PET-OMat-S (machine-learned potential) gives MnNaF4 (P2_1/c, No. 14) (+3% equibiaxial strain in (001), other strain components zero) an energy difference ΔE with respect to the unstrained lattice of 6.910 meV per atom and an average in-plane stress (tensile positive) of 2.453 GPa.